Computed values

## gas-phase dissociative electron attachment e⁻ + Sc(NMe2)2(OH) → Sc(NMe2)2 + OH⁻
ωB97M-V//ωB97X-D3(BJ) results
remark: not checked against measurements
thermochemical threshold at 0 K: 3.89 eV

## hydroxylated α-cristobalite SiO<sub>2</sub>(101) (single silanols, 4.9 OH/nm²), band of the antisymmetric N-C stretch of CH2 bonded to C and N (mixed with the rock of CH3 bonded to C; one mode per cell) at the reacting site after the step O-H* + SiMe3(NEt2) → O-SiMe2(NEt2)* + CH4, 1.6 nm² supercell
r2SCAN+rVV10 results
remark: the product may have lower forms
mean bond distance of the stretching bonds: 1.481 Å
longitudinal interatomic force constant (Cartesian IFC) of the bond: 16.3 eV/Å²
relative contribution of the named vibration to the band: 49 %

## amorphous oxide of Ga and Zn in the atomic ratio 2:1, O atom (bonded to 2 Ga and 2 Zn at 1.87 to 2.17 Å), pristine structure from quench run 5
LAK on r2SCAN geometries results
remark: such values missed their lab check; a learned potential made the glass
electric quadrupole coupling constant C_Q of the O-17 nucleus: -4.24 MHz

## RuCl2(CO)3(ads) on RuAl(110) with Al/Ru termination
optB88-vdW//rev-vdW-DF2 results
remark: the same calculation in rev-vdW-DF2 missed its lab check on binding energies
free energy of adsorption with harmonic vibrational contributions at 200 °C and 10 Pa: -3.16 eV
free energy of adsorption with harmonic vibrational contributions at 300 °C and 10 Pa: -2.84 eV
free energy of adsorption with harmonic vibrational contributions at 400 °C and 10 Pa: -2.53 eV

## Ni(Me-amd)2 adsorbed on Ni/Si-terminated NiSi(111) precovered with 5.2 Cl per nm², 1.54 nm² cell, Me-amd: N,N'-dimethylacetamidinate
rev-vdW-DF2 results
remark: the layer rearranges into a higher form than its reference, and a lower one may exist; the search may have missed a lower arrangement of the layer
C-C bond length of the adsorbed species: 1.50 Å

## gaseous TiF2(NMe2), name: (dimethylamido)difluorotitanium
binary-encounter-Bethe (BEB) theory on Hartree-Fock orbitals with an ωB97M-V threshold results
remark: not checked against measurements
electron-impact ionisation rate coefficient for Maxwellian electrons at kT = 2 eV: 2.7e-16 m³/s

## bare monoclinic ZrO2(-111), N atom (bonded to N) of intact adsorbed N2O, coverage 0.75 per nm²
r2SCAN ΔSCF on r2SCAN+rVV10 geometries results
remark: not checked against measurements
N 1s initial-state shift vs N bound to N in gaseous N<sub>2</sub>O: 0.86 eV

## third transition state in the aqueous cleavage of the Si-N bond of SiF2-NH in the ring SiF2NH(SiH2NH)3 (a cluster model of silicon nitride) by HF2⁻, 3 further explicit waters, etchant at 1 mol/L, associative path; at this point: Si-O forms
ωB97M-V/SMD//B3LYP-D4 results
Si-N Wiberg bond order (bond to the leaving group): 0.50
IAO partial charge of the central Si: 1.92 e
leaving-nitrogen IAO charge: -0.95 e
Wiberg bond order of the Si–O bond being formed: 0.11

## CoCl<sub>2</sub>* → CoCl* + Cl* step on Si-terminated CoSi<sub>2</sub>(111) at a N(CH<sub>3</sub>)<sub>2</sub> precoverage of 3.6 nm⁻², 1.12 nm² surface supercell
harmonic transition-state theory on optB88-vdW//rev-vdW-DF2 results
remark: the same calculation in rev-vdW-DF2 missed its lab check on clean surfaces' barriers; the layer rearranges into a higher form than its reference, and a lower one may exist
log₁₀ of the forward rate constant k<sub>f</sub> (s⁻¹) at 200 °C: 9.1
log₁₀ of the forward rate constant k<sub>f</sub> (s⁻¹) at 300 °C: 9.8
log₁₀ of the forward rate constant k<sub>f</sub> (s⁻¹) at 400 °C: 10.3
common logarithm of the rate constant of the back reaction in s⁻¹ per site, at 300 °C and unit coverages: 3.7
log10 of the reactive sticking coefficient at 300 °C, neglecting site blocking by the layer: 0.0

## HfO<sub>2</sub> with an interfacial layer of SiO<sub>2</sub> on Si<sub>0.75</sub>Ge<sub>0.25</sub>(001) strained to match silicon, Si atom (bonded to 3 Si at 2.35 to 2.37 Å and 1 Ge at 2.39 Å; 3.9 Å from the defect's centre; 7.3 Å into the Si0.75Ge0.25 from the Si0.75Ge0.25/SiO2 interface at the channel's upper face) at a Si vacancy (charge 0; spin moment 2 μB; 7.3 Å into the Si0.75Ge0.25 from the Si0.75Ge0.25/SiO2 interface at the channel's upper face) in a stack
hybrid DFT (HSE06) results
remark: one small model of the interface; the alloy is an ordered stand-in
ground-state IAO charge of Si: 0.02 e

## 2-atom platinum cluster supported on β-Si<sub>3</sub>N<sub>4</sub>(10-10) bearing 4.5 NH<sub>2</sub> and 4.5 NH per square nanometre, most stable cluster geometry obtained, surface reaction not included
rev-vdW-DF2 results
remark: the same calculation in r2SCAN+rVV10 missed its lab check; may include a change of the surface itself; a lower flat form between the capping groups may have been missed; the program warned about an electronic state
E<sub>bind</sub> per atom, free-atom reference (positive = stable): 3.33 eV

## AlSb (F-43m), Si<sub>Al</sub>, q = -1, Si relaxed off-site to a vacancy–interstitial-like geometry, no electron–phonon scattering, defect density 1e20 cm⁻³
r2SCAN + T-matrix and Boltzmann transport results
remark: this method missed its lab check on dopants that give free carriers; the defect's scattering is probably a little low
k<sub>L</sub> (T = 200 K): 19.5 W m⁻¹ K⁻¹
k<sub>L</sub> (T = 400 K): 12.5 W m⁻¹ K⁻¹
k<sub>L</sub> (T = 600 K): 9.55 W m⁻¹ K⁻¹